Calculated properties

1. (0001) face of beta-Si3N4 carrying 6.0 NH2 and 6.0 NH groups per square nanometer, etch step (*N)2(*NH)SiH + HF(g) + H2O(g) → (*N)2(*NH)SiF + H2(g) + H2O(g) (HF replacing H, with H2O as the proton's relay), 1.50 nm² cell: HSE06-D3(BJ)//r2SCAN+rVV10 with a CCSD(T) cluster correction (remark: not checked against measurements) pre-reaction coadsorption energy of the two molecules (negative values indicate binding) -1.30 eV
2. clean α-quartz SiO2(0001) with siloxane-bridge termination, etch step (*O)3SiF + HF(g) + HF(g) → (*O)2SiF2 + *OH + HF(g) (HF breaking the Si-O back bond, with a second HF as the proton's relay; once the site has reacted with 1 HF), 1.44 nm² cell: rev-vdW-DF2//r2SCAN+rVV10 (remark: not checked against measurements) pre-reaction coadsorption energy of the two molecules (negative values indicate binding) -0.68 eV, ΣE(isolated products) − ΣE(isolated reactants) 0.18 eV, reaction energy E_rxn (separated reactants to separated products, best of the sites sampled) -0.34 eV, ΔE (separated reactants → adsorbed products) -0.13 eV
3. amorphous Si2N2O with surface concentrations [NH2] = 1.7 nm⁻², [OH] = 3.4 nm⁻² and [NH] = 3.4 nm⁻², etch step (*N)(*O)2Si(OH) + H2O(g) + H2O(g) → (*O)2Si(OH)2 + *NH + H2O(g) (H2O breaking the Si-N back bond, with a second H2O as the proton's relay), at the Si that starts bonded to O at 1.62, O at 1.63, O at 1.63 and N at 1.71 Å, whose 1.71 Å bond breaks, 1.18 nm² cell: HSE06-D3(BJ)//r2SCAN+rVV10 (remark: not checked against measurements; one patch of a glass that a learned potential made; one site of one small amorphous model; the surface is metastable, as it has a lower form) pre-reaction coadsorption energy of the two molecules (negative values indicate binding) -1.48 eV, reaction energy E_rxn (separated reactants to separated products, best of the sites sampled) -0.36 eV